Computed values

r²SCAN+DMFT at 600 K with a fixed double counting, paramagnetic predicts that Fe5Co4Al in P4/mmm (double counting: fixed, kelvin: 600) has a paramagnet's gap by DMFT of 0.0 eV, a paramagnet's largest lasting local moment along one axis by DMFT of 2.42 μB and a largest instantaneous local moment along one axis by DMFT of 2.68 μB.